First-principles data

Calculations on Al(iPr-amd) adsorbed on Al/Ni-terminated NiAl(110) (iPr-amd: N,N'-diisopropylacetamidinate) with r2SCAN+rVV10//rev-vdW-DF2 (remark: the same calculation in rev-vdW-DF2 missed its lab check) yield a formation energy (against Al(s), CH4(g), NH3(g) and H2(g)) of 5.00 eV.

With RPBE//rev-vdW-DF2, we obtain for Al(C₂H₅)F/RuAl(100) (Al-terminated) (remark: the same calculation in rev-vdW-DF2 missed its lab check) a formation energy (against Al(s), CH4(g), HF(g) and H2(g)) of -0.11 eV.

With r2SCAN+rVV10//rev-vdW-DF2, we obtain for the cyclo[CH(O)CHCHCHCH] surface species on cobalt (0001) (remark: the same calculation in rev-vdW-DF2 missed its lab check) a formation energy (against H2O(g), CH4(g) and H2(g)) of 5.37 eV.

With rev-vdW-DF2, we obtain for Mo((CH3)3CN)(N(CH3)2) adsorbed on Si-terminated Mo3Si(110) (remark: this method missed its lab check) a formation energy (against Mo(s), CH4(g), NH3(g) and H2(g)) of 3.22 eV.